DFT results

We ran HSE06+D3 on HfZrTiSe6 (space group Cm) (+1% uniaxial strain along [100]) and found that its longest center-to-vertex distance in the Zr coordination polyhedron is 2.703 angstrom and its mean strain normal to the load axis is -0.170 %. We ran r2SCAN+D3(BJ) on Se10 Sn3 Zr2 (space group C2/m) (+1.6% uniaxial strain parallel to [010]) and found that its longest center-to-vertex distance in the Zr coordination polyhedron is 2.767 angstrom and its mean strain normal to the load axis is -0.413 %. When Se8 Sn1 Ta2 Zr1 (space group P2/m) (-2% uniaxial strain parallel to [010]) is calculated with r2SCAN+rVV10, the longest center-to-vertex distance in the Zr coordination polyhedron is 2.691 angstrom and the mean strain normal to the load axis is 0.419 %. We ran DFT-r2SCAN on Ir1 Ti4 Zr1 (space group C2/m) (biaxial ε∥ = +2.25%, (001) plane) and found that its longest center-to-vertex distance in the Zr coordination polyhedron is 3.287 angstrom and its strain along the (001) plane normal is -1.826 %.